First-principles data

formula & system & method & remark & thermochemical threshold energy at 0 K [eV] \\
\hline
gas-phase dissociative electron attachment e⁻ + Mo(NtBu)2(NH2)2 → Mo(NtBu)(NH2)2 + NtBu⁻ & - & r2SCAN-D4//ωB97X-D3(BJ) & not checked against measurements; a ground state's spin is unsure & 4.75 \\
the gas-phase dissociative ionization e⁻ + CuCl(PMe3) → Cu(PMe3) + Cl⁺ + 2 e⁻ & - & PBE0-D3(BJ)//ωB97X-D3(BJ) & not checked against measurements & 18.07 \\
gas-phase dissociative ionization e⁻ + BCl(NEtMe) → BCl⁺ + NEtMe + 2 e⁻ & - & r2SCAN-D4//ωB97X-D3(BJ) & not checked against measurements & 13.38 \\
gas-phase dissociative electron attachment e⁻ + CuH(vtms) → Cu(vtms) + H⁻ & vtms: vinyltrimethylsilane & r2SCAN-D4//ωB97X-D3(BJ) & not checked against measurements & 2.96 \\
gas-phase dissociative ionization e⁻ + YCl2(OiPr) → YCl(OiPr)⁺ + Cl + 2 e⁻ & - & B2GP-PLYP-D3(BJ)//ωB97X-D3(BJ) & not checked against measurements & 11.14 \\
gas-phase ion-pair formation e⁻ + iPrNH2 → iPr⁺ + NH2⁻ + e⁻ & parent molecule: isopropylamine & CCSD(T)//ωB97X-D3(BJ) & not checked against measurements & 10.29 \\
gas-phase dissociative electron attachment e⁻ + GaMe2(OH2) → GaMe2⁻ + H2O & - & ωB97M-V//ωB97X-D3(BJ) & not checked against measurements & -0.69 \\
the gas-phase ion-pair formation e⁻ + FeBr2 → FeBr⁺ + Br⁻ + e⁻ & - & CCSD(T)//ωB97X-D3(BJ) & not checked against measurements & 8.70 \\
I⁻ formation from gaseous BFI by electron-induced ion-pair dissociation, leaving BF⁺ & - & B2GP-PLYP-D3(BJ)//ωB97X-D3(BJ) & not checked against measurements & 9.30 \\
dissociative (e,2e) reaction of gas-phase GaClBr leading to neutral GaBr and the Cl⁺ ion & - & r2SCAN-D4//ωB97X-D3(BJ) & not checked against measurements & 15.32 \\
gas-phase ion-pair formation e⁻ + Ge(SMe)4 → Ge(SMe)3⁺ + SMe⁻ + e⁻ & - & B2GP-PLYP-D3(BJ)//ωB97X-D3(BJ) & not checked against measurements & 7.61 \\
the gas-phase dissociative electron attachment e⁻ + SnH2I2 → SnH2I + I⁻ & - & ωB97M-V//ωB97X-D3(BJ) & not checked against measurements & -0.36 \\
the gas-phase dissociative ionization e⁻ + BH(OMe)2 → B(OMe)2⁺ + H + 2 e⁻ & - & CCSD(T)//ωB97X-D3(BJ) & not checked against measurements & 10.60 \\
dissociative (e,2e) reaction of gas-phase NiCl2(NH3) leading to neutral NiCl(NH3) and the Cl⁺ ion & - & B2GP-PLYP-D3(BJ)//ωB97X-D3(BJ) & not checked against measurements & 15.66 \\
gas-phase dissociative electron attachment e⁻ + disilazane → NSi2H6 + H⁻ & - & PBE0-D3(BJ)//ωB97X-D3(BJ) & not checked against measurements & 3.93 \\
gas-phase DEA reaction RhF5 + e⁻ → RhF4⁻ + F & - & PBE0-D3(BJ)//ωB97X-D3(BJ) & not checked against measurements & -3.33 \\
gas-phase ion-pair formation e⁻ + GaMe2(dmp) → GaMe(dmp)⁺ + CH3⁻ + e⁻ & dmp: 3-dimethylaminopropyl & r2SCAN-D4//ωB97X-D3(BJ) & not checked against measurements & 7.96 \\
dissociative (e,2e) reaction of gas-phase MoOBr3 leading to neutral MoOBr2 and the Br⁺ ion & - & r2SCAN-D4//ωB97X-D3(BJ) & not checked against measurements & 14.83 \\
gas-phase dissociative ionization e⁻ + SiEtCl → SiEt + Cl⁺ + 2 e⁻ & - & ωB97M-V//ωB97X-D3(BJ) & not checked against measurements & 17.63 \\
OH⁺ + CoF + 2e⁻ fragmentation channel of gas-phase CoF(OH) under electron impact & - & B2GP-PLYP-D3(BJ)//ωB97X-D3(BJ) & not checked against measurements; an electronic state is unsure; a ground state's spin is unsure & 17.34 \\
gas-phase dissociative ionization e⁻ + Ni(MeCp)H → NiH + MeCp⁺ + 2 e⁻ & - & r2SCAN-D4//ωB97X-D3(BJ) & not checked against measurements; a ground state's spin is unsure & 10.87 \\
gas-phase ion-pair formation e⁻ + Ta(NtBu)(OH)2 → Ta(OH)2⁻ + NtBu⁺ (rearranged) + e⁻ & - & ωB97M-V//ωB97X-D3(BJ) & not checked against measurements & 11.19 \\
Cl⁻ formation from gaseous SiCl2Br by electron-induced ion-pair dissociation, leaving SiClBr⁺ & - & CCSD(T)//ωB97X-D3(BJ) & not checked against measurements & 8.70 \\
gas-phase electron-impact dissociative ionization In(O)H + e⁻ → InO⁺ (weakly bound complex) + H + 2e⁻ & - & PBE0-D3(BJ)//ωB97X-D3(BJ) & not checked against measurements & 11.20 \\